Task: estimate the PBEsol+D3(BJ) result for AlAs$_{5}$B$_{2}$In$_{2}$ in No. 8 (remark: doubtful: it includes the strain energy of another functional's geometry).
Answer: mixing energy relative to Al$_{3}$B$_{2}$As$_{5}$ and In$_{3}$B$_{2}$As$_{5}$ in the Imm2 structure -2.205 meV atom⁻¹